Simulation summary

## CsEuO2 (space group P63/mmc)
r2SCAN results
site moments (Eu): 6.02 μB
site moments (O): -0.11 μB

## triclinic Zr2ON2 (space group P1, No. 1)
r2SCAN results
hole mass (at 19° from [011]): 1.0 m_e
hole mass (at 26° from c): 2.1 m_e
hole mass (at 22° from [110]): 3.4 m_e